TASK run on interstitial H near the interface of amorphous Al2O3 on β-Ga2O3(-201), 0.0 Å into the β-Ga2O3 from interface 2, bonded to 1 O at charge +1, bonded to 1 Ga at charge -1 (remark: one site in one model; shallow levels aren't counted; its depth differs with its charge) finished: stable charge with the Fermi level at the VBM of β-Ga2O3 = 1 e, stable charge with the Fermi level at the CBM of β-Ga2O3 = -1 e
TASK on r²SCAN geometries run on 3C polytype of SiC (F-43m) in which arsenic substitutes for 1.56% of the carbon atoms (7.6×10²⁰ dopants per cm³), periodically doped with neutral impurities, r2SCAN cell parameters from before doping, excluding SOC (remark: the same calculation in HSE06 missed its lab check) finished: electron effective mass from the plasma frequency (undoped host, rigid bands, same n) = 0.322 m_0, bare plasma frequency ω_p of the pristine host under rigid-band n-type doping to the same carrier density = 1.80 eV
ωB97M-V//ωB97X-D3(BJ) run on gas-phase dissociation GaCl2(dmp)⁻ (rearranged) → GaCl2 + dmp⁻, dmp: 3-dimethylaminopropyl (remark: not checked against measurements) finished: dissociation energy (T = 0 K) = 4.26 eV
rev-vdW-DF2 run on Si-terminated NbSi2(10-12) slab with one Ag atom substituted for Si in its uppermost atomic plane (remark: this method missed its lab check on pure metals) finished: energy to replace one silicon atom with silver using the elemental solids as reservoirs = 1.43 eV, seg. energy (ref. like site at depth 4.1 Å, negative favors this site) = -0.95 eV
harmonic transition-state theory on RPBE//rev-vdW-DF2 run on reaction RhCp(CO)2* + H* → Rh(CO)2* + CpH* on Rh(111) precovered with 5.1 H per nm², lateral cell area: 1.57 nm² (remark: only an estimate, as no saddle converged; may be too fast, as any rise to the separated fragments isn't counted) finished: log10 of the forward rate constant in s⁻¹ at 200 °C, per site at unit coverages = -12.5, log10 of the forward rate constant in s⁻¹ at 300 °C, per site at unit coverages = -8.1, log10 of the forward rate constant in s⁻¹ at 400 °C, per site at unit coverages = -4.9
LAK with a full core hole on r²SCAN geometries run on amorphous mixed oxide of indium, gallium and zinc in the atomic proportions 3:1:2, O atom (neighbours In at 2.08 Å (which has 6 O), In at 2.14 Å (5 O), In at 2.15 Å (5 O), In at 2.63 Å (5 O); 2.65 Å from the defect) at an O vacancy (charge 0; the missing O was bonded to 3 In; nearest metals In at 1.8 Å, In at 1.8 Å, In at 2.1 Å, Ga at 3.6 Å and Zn at 3.7 Å), broadening = 1 eV, energy calibrated to expt. ZnO peak (remark: not checked against measurements; a learned potential made the glass) finished: σ_peak (O K-edge absorption, 1st of 2 peaks) = 1.07 Mb, O K-edge XAS peak cross-section (peak 2 of 2) = 0.63 Mb
HSE06 ΔSCF on r²SCAN geometries run on low-density a-InGaZnO4 (ρ = 5.53 g/cm³), nearest metal to an H on metal at an O vacancy holding two H (charge 0) (remark: not checked against measurements; a learned potential made the glass; some sites include a lasting rearrangement of the glass) finished: Zn 2p chemical shift with respect to the average Zn 2p binding energy in the defect-free film, highest of 4 sites where that atom is zinc = 0.46 eV, 1σ scatter in ΔE_B(Zn 2p) over 4 sites where the atom is Zn = 0.24 eV
a collision-limit estimate on CCSD(T)//PBE0-D3(BJ) run on gas-phase reaction AlCl2(OPh) → AlCl2 + OPh (remark: not checked against measurements) finished: log10(k∞,max/s⁻¹) at 200 °C = -25.9, log10(k∞,max/s⁻¹) at 300 °C = -18.0, log10(k∞,max/s⁻¹) at 400 °C = -12.5
transition-state theory on optB88-vdW//r²SCAN+rVV10 run on bare W(110), reaction MoO2Cl2 → MoO2Cl2* (between the inhibitors) at a full inhibitor layer of pyridine (bound by pyridine → C5H4N* + ½ H2; 4.7 per nm²), less one molecule per cell,, 1.48 nm² cell, gas at 10 Pa (remark: not checked against measurements; from a constrained structure, not a true saddle; the inhibitors move aside, over an unknown barrier; the top may be a constrained point on the way into the layer; with estimated vibrations) finished: log10 of the net turnover frequency in s⁻¹ at 250 °C, neglecting competing reactions = 4.2, log10 of the net turnover frequency in s⁻¹ at 400 °C, neglecting competing reactions = 4.2, log10 of the net turnover frequency in s⁻¹ at 550 °C, neglecting competing reactions = 4.1
B2GP-PLYP-D3(BJ)//ωB97X-D3(BJ) run on electron-induced loss of a singly charged chlorine cation from gas-phase AgCl(PH3) leaving neutral Ag(PH3) and 2 free electrons (remark: not checked against measurements) finished: thermochemical threshold at 0 K = 17.18 eV
rev-vdW-DF2 on r²SCAN+rVV10 geometries run on hydrogenated amorphous silicon carbonitride (SiCN:H) with 39% H (modelled as Si36N22C28H54), reaction Si-N + H2S → Si-SH + H-N of one molecule with one Si-N bond, at one 1.77 Å bond picked for a low transition state, with the attacked Si bonded to 2 N and 2 C, and the leaving N to 1 H and 2 Si at angles of 116° and 118° to the bond (remark: barely checked against measurements; the glass is a bond-switching model; probably about 0.2 eV too low, to judge by coupled cluster on molecules; the highest of 2 saddles; the attacked bond doesn't fully break; a higher saddle may lie on the way) finished: TS energy (relative to the isolated molecule and bare glass) = 0.11 eV, activation barrier ΔE‡ referenced to the molecule's most stable precursor state at the bond = 0.54 eV
ωB97X-D3(BJ) run on gaseous Co(tmeda)Cl2, tmeda: tetramethylethylenediamine finished: net dipole moment = 8.75 D
transition-state theory on rev-vdW-DF2//r²SCAN+rVV10 run on SiO2(101) surface in the α-cristobalite phase with a silanol number of 4.9 OH/nm² (single silanols), etch step (*O)3Si(OCH3) + HF(g) → (*O)2SiF(OCH3) + *OH (HF breaking the Si-O back bond), 1.63 nm² slab model (remark: r2SCAN+rVV10 missed its lab check on barriers) finished: log10 of the elementary-step rate per free surface site in s⁻¹ from the gas at p = 1 Torr and T = 250 °C = -5.9, log10 of the elementary-step rate per free surface site in s⁻¹ from the gas at p = 1 Torr and T = 600 °C = -2.6, log10(k/s⁻¹) for barrier crossing from the adsorbed state at 25 °C = -12.9, log10(k/s⁻¹) for barrier crossing from the adsorbed state at 250 °C = -1.9, log10(k/s⁻¹) for barrier crossing from the adsorbed state at 600 °C = 3.9
LAK on r²SCAN geometries run on amorphous In-Ga-Zn oxide (In:Ga:Zn = 4:2:3), O atom (bonded to 1 Ga and 2 Zn at 1.82 to 1.92 Å), defect-free, quenched sample 3 (remark: such values missed their lab check; a learned potential made the glass; the sign means little, as η is near 1) finished: ¹⁷O C_Q = -4.42 MHz
r²SCAN+rVV10 run on Pca21-phase Hf0.5Zr0.5O2 doped with 6.25% Y and 6.25% Sc (cation-site basis) and containing 3.12% compensating O vacancies (O-site basis), cell and ions relaxed to zero stress, single Hf14Zr14Y2Sc2O62 SQS cell (remark: the polar phase is strongly distorted) finished: mean Y charge state from Bader partitioning, positive for electron loss = 2.26 e, mean Hf charge state from Bader partitioning, positive for electron loss = 2.73 e, mean Zr charge state from Bader partitioning, positive for electron loss = 2.69 e, mean Sc charge state from Bader partitioning, positive for electron loss = 2.11 e, mean O charge state from Bader partitioning, positive for electron loss = -1.36 e
PBEsol + transition-state theory with r²SCAN vibrations run on PtAl2 (Fm-3m), stoichiometric crystal (remark: the same calculation in r2SCAN missed its lab check on diffusion in compounds; a lower path may exist) finished: -d ln D/d(1/k_BT) at 300 °C, D being the net-transport (not tracer) diffusivity of Al = 1.65 eV, base-10 logarithm of the net-transport diffusion coefficient of aluminum, as distinct from its tracer value, in cm²/s at 100 °C = -23.6, base-10 logarithm of the net-transport diffusion coefficient of aluminum, as distinct from its tracer value, in cm²/s at 300 °C = -15.9, base-10 logarithm of the net-transport diffusion coefficient of aluminum, as distinct from its tracer value, in cm²/s at 400 °C = -13.7
transition-state theory on r²SCAN+rVV10 run on clean Si(001)-2×1, strained by +1.5% in its plane, reaction SiH3CH3(g) → SiH2CH3* + H* (dissociative adsorption) at the two atoms of one dimer (bare Si and bare Si), 2.44 nm² cell (remark: this method missed its lab check on barriers) finished: common logarithm of the barrier-crossing frequency per free site, in s⁻¹, from the gas at 1 Torr and 400 °C = 3.9, common logarithm of the barrier-crossing frequency per free site, in s⁻¹, from the gas at 1 Torr and 600 °C = 3.5, common logarithm of the barrier-crossing frequency per free site, in s⁻¹, from the gas at 1 Torr and 800 °C = 3.2, common logarithm of the barrier-crossing frequency per free site, in s⁻¹, from the gas at 1 Torr and 1000 °C = 3.1, log10(k/s⁻¹) from the adsorbed state at 400 °C = 10.4, log10(k/s⁻¹) from the adsorbed state at 600 °C = 10.8
harmonic transition-state theory on rev-vdW-DF2 run on CH2CHCHC(a) → CHCHCHC(a) + H(a) on TiN(100)-N/Ti (remark: this method missed its lab check on barriers) finished: log10 of the forward rate constant in s⁻¹ at 200 °C = 0.4, log10 of the forward rate constant in s⁻¹ at 300 °C = 2.5, log10 of the forward rate constant in s⁻¹ at 400 °C = 4.0, 300 °C reverse rate constant per site at unit coverages, log10(k/s⁻¹) = 10.3
PBE0-D3(BJ) run on gaseous [MoBr5]2 (remark: a ground state's spin is unsure) finished: shortest Mo-Br distance, centre to ligand = 2.403 Å, longest Mo-Br bond length, centre to ligand = 2.679 Å, q(Mo) of the central atom, IAO = 0.99 e, Bader charge of the central Mo atom = 1.81 e, spacing between the two central atoms = 4.007 Å
r²SCAN+rVV10 run on monoclinic ZrO2, space group P21/c, with La on 3.12% and Nb on 3.12% of cation sites, cell and ions relaxed to zero stress, single Zr30LaNbO64 SQS cell finished: ⟨ε^S⟩, static relative permittivity = 20.7, lowest eigenvalue of the clamped static dielectric tensor = 16.7, intermediate principal static κ at fixed strain = 21.9, largest principal static ε_r at constant strain = 23.6
rev-vdW-DF2 run on CH3NCH adsorbed on the Ir(111) surface finished: total net Bader charge summed over the adsorbate atoms = -0.12 e, ΔΦ_ads at an area of 1.03 nm² per adsorbate = -0.97 eV, top harmonic vibrational frequency of the adsorbed species = 3014 cm^-1
DFT-HSE06 run on wurtzite AlN (P63mc), P on N's site, in its lowest form at each charge (remark: not checked against measurements) finished: hydrostatic strain-induced shift in formation energy for charge state q = 0 at ΔV/V = -1.5% = 306 meV, hydrostatic strain-induced shift in formation energy for charge state q = 0 at ΔV/V = +1.5% = -298 meV, ΔE_form (-2% biaxial strain, (001) plane, q = 0) = 597 meV, ΔE_form (+2% biaxial strain, (001) plane, q = 0) = -585 meV, change in defect formation energy at -1% strain under uniaxial stress along [100] for charge state 0, most favorable orientation = 104 meV, change in defect formation energy at +1% strain under uniaxial stress along [100] for charge state 0, most favorable orientation = -106 meV
PBEsol + Boltzmann transport with a constant mean free path run on spinel nickel cobalt sulphide, r²SCAN geometry (remark: the same calculation in r2SCAN missed its lab check) finished: ordinary low-field Hall coefficient R_H at 295 K (negative for electrons) = -6.25 ×10⁻¹⁰ m³/C
PBEsol on r²SCAN geometries run on interstitial Na in organosilicate glass (SiCOH) with a methyl-to-Si ratio of 1, E_F at midgap (remark: not checked against measurements; the glass is a bond-switching model) finished: thermodynamically stable charge state = 1 e
rev-vdW-DF2 run on elementary step CH3CCH* → CH3CC* + H* over Al/Ni-terminated NiAl(110) with 12.8 Al adatoms per nm², lateral cell area: 0.94 nm² (remark: not checked against measurements) finished: reaction energy relative to isolated adsorbed species, without coadsorbate interactions = 0.73 eV
DFT-PBEsol run on (-201) twin boundary in m-HfO2 (remark: from thin grains and few k-points, so it can be tenths of an eV off; the two grains' band edges are offset, which narrows the gap) finished: highest occupied level relative to the bulk valence band maximum = 0.01 eV, lowest empty level relative to the bulk CBM = 0.08 eV
r²SCAN+rVV10 run on antipolar orthorhombic (Pbca) ZrO2 with Y on 12.5% of the cation sites and compensating vacancies on 3.12% of the O sites, with the dopants filling adjacent cation planes in turn, normal to the polar phase's a axis, fully relaxed Zr28Y4O62 supercell finished: shortest lattice parameter of the pseudocubic cell = 5.094 Å, second-longest pseudocubic lattice parameter = 5.128 Å, largest pseudocubic lattice parameter = 5.264 Å
DFT-r2SCAN run on molybdenum monophosphide (P-6m2), freestanding (0001) thin film (t = 1.11 nm), 7 atomic layers, P-terminated on both sides, T = 300 K, transport along [11-20], projected onto atomic spheres (remark: very sensitive to the Fermi level) finished: layer-resolved ballistic conductance fraction (layer 1 from the top, P plane) = 8.9 %, layer-resolved ballistic conductance fraction (layer 2 from the top, Mo plane) = 28.2 %, layer-resolved ballistic conductance fraction (layer 3 from the top, P plane) = 2.5 %, layer-resolved ballistic conductance fraction (layer 4 from the top, Mo plane) = 20.7 %
r²SCAN ΔSCF on r²SCAN+rVV10 geometries run on hydroxylated (0001) surface of wurtzite ZnO with 5.6 bridging OH groups per nm², surface Zn atom (bonded to 5 O; 1.2 Å below the adsorbate-free surface's top heavy atom; one of 2 alike) beside the adsorbed product of the step OH* + EtSH → SEt* + H2O, θ = 0.92 nm⁻² (remark: its lab check passed, but had no case like this; the slab has an unscreened polarization field; the slab's own field lowers the top's lines by roughly 0.2 eV against the substrate's; its calibration, in a metal, may not carry over; the product may have lower forms) finished: Zn 2p3/2 core ionization energy (relative to the vacuum level of the surface with no adsorbate, calibrated using one experimental peak) = 1024.22 eV
LAK on r²SCAN geometries run on amorphous mixed oxide of indium, gallium and zinc in the atomic proportions 2:1:2, O atom (bonded to 1 In, 1 Ga and 1 Zn; 2.71 Å from the defect) at an O vacancy holding two H (charge +2; as one H on metal and a hydroxyl; the missing O was bonded to 2 In, 1 Ga and 1 Zn; nearest metals Zn at 1.9 Å, In at 2.2 Å, Ga at 2.4 Å, In at 2.6 Å and Zn at 3.2 Å) (remark: such values missed their lab check; a learned potential made the glass) finished: ¹⁷O C_Q = 3.91 MHz
PBE0-D3(BJ) run on gas-phase reaction LiI → Li + I (remark: not checked against measurements) finished: bond dissociation energy at 298 K (as an enthalpy) = 328.0 kJ mol⁻¹, ΔS_rxn at 298 K and 1 bar = 88 J/(mol K)
PBE0-D3(BJ)/SMD//B3LYP-D4 run on the aqueous cleavage of the Si-O bond of Si(OSiH3)(OH)2-OSiH3 (a cluster model of SiO2) by HF, no further explicit waters, etchant at 1 mol/L, associative path (remark: this method missed its lab check; the change with temperature is unreliable) finished: log10 of the Eyring rate constant per bond (s⁻¹) at 80 °C and 1 M etchant = -3.4